Calculated properties

Task: estimate the LDA result for In replacing Zn (InZn) (next to 4 S) in ZnCdSSe (No. 156) (12.5% In-doped).
Answer: calculated energy of the lowest unoccupied state relative to the highest occupied state 0.000 eV